crystal; space group; method; net magnetic moment μ [μB/atom]
TaYbBa₂O₆; I4/m; r²SCAN; 0.10